{"formula": "orthorhombic VMoRhIr", "sg": "Pmmm", "xc": "r2SCAN meta-GGA", "dNN(Mo–Ir) [angstrom]": 2.70, "dNN(V–Rh) [angstrom]": 2.70}
{"formula": "tetragonal La₅Ag₂Au", "sg": "I4/mcm", "xc": "r2SCAN meta-GGA", "shortest Ag–Ag distance [angstrom]": 2.74, "dNN(La–Ag) [angstrom]": 3.05, "dNN(La–Au) [angstrom]": 3.26}
{"formula": "NbNiSe2", "sg": "P21/c", "xc": "r²SCAN+rVV10", "dNN(Ni–Se) [angstrom]": 2.37, "dNN(Nb–Se) [angstrom]": 2.58}
{"formula": "tetragonal CaNi₉Sn₂", "sg": "P4/mbm", "xc": "r2SCAN meta-GGA", "shortest Ni–Ni distance [angstrom]": 2.33, "dNN(Ni–Sn) [angstrom]": 2.59, "dNN(Ca–Ni) [angstrom]": 3.03}
{"formula": "monoclinic Li₂MoO₃(TeO₃)", "sg": "P2₁/c", "xc": "r2SCAN meta-GGA", "dNN(Mo–O) [angstrom]": 1.74, "dNN(Te–O) [angstrom]": 1.87, "dNN(Li–O) [angstrom]": 1.93}
{"formula": "tetragonal CaYPd₅Si₂", "sg": "P4/mmm", "xc": "r2SCAN meta-GGA", "shortest Si–Si distance [angstrom]": 2.38, "dNN(Pd–Si) [angstrom]": 2.39, "dNN(Ca–Pd) [angstrom]": 2.94, "shortest Pd–Pd distance [angstrom]": 2.94, "dNN(Y–Pd) [angstrom]": 3.14}
{"formula": "orthorhombic LaCu₃Ga₂", "sg": "Cmmm", "xc": "r2SCAN meta-GGA", "shortest Cu–Cu distance [angstrom]": 2.53, "dNN(Cu–Ga) [angstrom]": 2.60, "dNN(La–Cu) [angstrom]": 3.03}
{"formula": "tetragonal Hf₄IrAu", "sg": "P4/mmm", "xc": "r2SCAN meta-GGA", "dNN(Hf–Ir) [angstrom]": 2.83, "dNN(Hf–Au) [angstrom]": 2.96}